Q: What does ωB97M-V/SMD//B3LYP-D4 give for the first intermediate in the aqueous cleavage of the Si-Cl bond of SiCl2(OH)-Cl by acid hydrolysis with H3O⁺ (3 further explicit waters, etchant at 1 mol/L, associative path; at this point: adduct)?
A: The Si-Cl Wiberg bond order (bond to the leaving group) is 0.82, the intrinsic atomic orbital charge on the central Si is 1.42 e and the intrinsic atomic orbital charge on the leaving Cl is -0.36 e.

Task: estimate the ωB97M-V/SMD//B3LYP-D4 result for the first transition state in the aqueous cleavage of the Si-Cl bond of Si(OSiH3)3-Cl (a cluster model of SiO2 with leftover Cl) by acid hydrolysis with H3O⁺ (3 further explicit waters, etchant at 1 mol/L, associative path; at this point: Si-O forms).
Answer: Si-Cl Wiberg bond order (bond to the leaving group) 0.70, intrinsic atomic orbital charge on the central Si 1.76 e, intrinsic atomic orbital charge on the leaving Cl -0.44 e and Si-O Wiberg bond order (forming bond) 0.20

Q: What does ωB97M-V/SMD//B3LYP-D4 give for the intermediate in the aqueous cleavage of the Si-Cl bond of SiCl(OH)2-Cl by acid hydrolysis with H3O⁺ (3 further explicit waters, etchant at 1 mol/L, associative path; at this point: adduct)?
A: The Si-Cl Wiberg bond order (bond to the leaving group) is 0.81, the intrinsic atomic orbital charge on the central Si is 1.61 e and the intrinsic atomic orbital charge on the leaving Cl is -0.39 e.

Q: What does ωB97M-V/SMD//B3LYP-D4 give for the intermediate in the aqueous cleavage of the Si-Cl bond of Si(SiH3)3-Cl (a cluster model of silicon after a halogen's etch) by HF (3 further explicit waters, etchant at 1 mol/L, associative path; at this point: adduct)?
A: The Si-Cl Wiberg bond order (bond to the leaving group) is 0.30, the intrinsic atomic orbital charge on the central Si is 0.43 e, the intrinsic atomic orbital charge on the leaving Cl is -0.68 e and the Si-F Wiberg bond order (new bond) is 0.42.